[r2SCAN] Ti2RuIr (P4/mmm): lightness in the CIE L*a*b* color space = 78, CIELAB a* = 1, b* value = -4, chroma (C*_ab) = 4
[r2SCAN] hexagonal Zr9Al4O3 (P63/mmc): lightness in the CIE L*a*b* color space = 77, CIELAB a* = 0.00, b* value = 1, chroma (C*_ab) = 1
[r2SCAN] tetragonal Hf2CoRh (P4/mmm): lightness in the CIE L*a*b* color space = 72, CIELAB a* = -1, b* value = 4, chroma (C*_ab) = 4
[r2SCAN] rhombohedral Ni2AuGe4 (R-3m): lightness in the CIE L*a*b* color space = 81, CIELAB a* = 2, b* value = -1, chroma (C*_ab) = 3
[r2SCAN] Ru3Ge7 (Im-3m): lightness in the CIE L*a*b* color space = 69, CIELAB a* = 2, b* value = -10, chroma (C*_ab) = 10
[r2SCAN] Sc2Ni3Al (P63/mmc): lightness in the CIE L*a*b* color space = 82, CIELAB a* = 0.00, b* value = 5, chroma (C*_ab) = 5
[r2SCAN] tetragonal Y2MgAu3Ga4 (P-4m2): lightness in the CIE L*a*b* color space = 77, CIELAB a* = 0.00, b* value = 3, chroma (C*_ab) = 3
[r2SCAN] orthorhombic AgAu6Zn5 (Cmmm): lightness in the CIE L*a*b* color space = 86, CIELAB a* = 8, b* value = 3, chroma (C*_ab) = 9
[r2SCAN] trigonal ScMgRh2Ga2 (P-3m1): lightness in the CIE L*a*b* color space = 78, CIELAB a* = 2, b* value = 2, chroma (C*_ab) = 2
[r2SCAN+rVV10] δ-PtBi2: lightness in the CIE L*a*b* color space = 83, CIELAB a* = 0.00, b* value = -2, chroma (C*_ab) = 2
[r2SCAN] orthorhombic Co2Si (Pnma): lightness in the CIE L*a*b* color space = 79, CIELAB a* = 0.00, b* value = 5, chroma (C*_ab) = 5
[r2SCAN] Ni8Ge2Si (Immm): lightness in the CIE L*a*b* color space = 81, CIELAB a* = 2, b* value = 11, chroma (C*_ab) = 11
[r2SCAN] Zr3Zn2Al3 (Cmcm): lightness in the CIE L*a*b* color space = 74, CIELAB a* = 2, b* value = 5, chroma (C*_ab) = 5
[r2SCAN+rVV10] monoclinic Co2TeSe3 (C2/m): lightness in the CIE L*a*b* color space = 76, CIELAB a* = -1, b* value = -1, chroma (C*_ab) = 1
[r2SCAN+rVV10] rhombohedral SrZn3Sb3 (R-3): lightness in the CIE L*a*b* color space = 63, CIELAB a* = 0.00, b* value = -12, chroma (C*_ab) = 12
[r2SCAN] LaIrAsF (P4/nmm): lightness in the CIE L*a*b* color space = 73, CIELAB a* = 0.00, b* value = 0.00, chroma (C*_ab) = 0.00
[r2SCAN] cubic Ra2CaOsO6 (Fm-3m): lightness in the CIE L*a*b* color space = 49, CIELAB a* = -2, b* value = -6, chroma (C*_ab) = 7
[r2SCAN] orthorhombic BaSrPd2Al4 (Amm2): lightness in the CIE L*a*b* color space = 72, CIELAB a* = 6, b* value = 5, chroma (C*_ab) = 8
[r2SCAN] cubic TaNbCr4 (F-43m): lightness in the CIE L*a*b* color space = 85, CIELAB a* = -2, b* value = 1, chroma (C*_ab) = 2
[r2SCAN] YNi2RhGa4 (R-3m): lightness in the CIE L*a*b* color space = 75, CIELAB a* = 2, b* value = 2, chroma (C*_ab) = 3
[r2SCAN] tetragonal PtB (I4/mmm): lightness in the CIE L*a*b* color space = 70, CIELAB a* = 3, b* value = -5, chroma (C*_ab) = 6
[r2SCAN] orthorhombic Y5In2Si (Pbam): lightness in the CIE L*a*b* color space = 74, CIELAB a* = 5, b* value = 5, chroma (C*_ab) = 7
[r2SCAN] Hf2ZnGe4 (Cmcm): lightness in the CIE L*a*b* color space = 79, CIELAB a* = 1, b* value = 3, chroma (C*_ab) = 3
[r2SCAN] rhombohedral Zr3Rh4 (R-3): lightness in the CIE L*a*b* color space = 77, CIELAB a* = 0.00, b* value = 2, chroma (C*_ab) = 2
[r2SCAN] tetragonal HfPd6Ga (P4/mmm): lightness in the CIE L*a*b* color space = 81, CIELAB a* = 2, b* value = -3, chroma (C*_ab) = 3
[r2SCAN] cubic Cu4InAl (F-43m): lightness in the CIE L*a*b* color space = 89, CIELAB a* = 1, b* value = 3, chroma (C*_ab) = 3
[r2SCAN] hexagonal TbHg3 (P63/mmc): lightness in the CIE L*a*b* color space = 84, CIELAB a* = 4, b* value = 5, chroma (C*_ab) = 6
[r2SCAN] tetragonal GdCdSn2 (P4/mmm): lightness in the CIE L*a*b* color space = 83, CIELAB a* = 0.00, b* value = 2, chroma (C*_ab) = 2
[r2SCAN] Ca2Ni4SnSb3 (P-4m2): lightness in the CIE L*a*b* color space = 70, CIELAB a* = 5, b* value = 9, chroma (C*_ab) = 11
[r2SCAN] tetragonal Sr2Rh3CuSn4 (P-4m2): lightness in the CIE L*a*b* color space = 79, CIELAB a* = 2, b* value = 9, chroma (C*_ab) = 10
[r2SCAN] monoclinic Cu3Au8 (C2/m): lightness in the CIE L*a*b* color space = 83, CIELAB a* = 3, b* value = 11, chroma (C*_ab) = 11
[r2SCAN] monoclinic PtSiBi (C2/m): lightness in the CIE L*a*b* color space = 80, CIELAB a* = -3, b* value = 3, chroma (C*_ab) = 4